## Ir₅Pt (Cmmm)
GGA-PBEsol results
atomic volume: 14 Å3/atom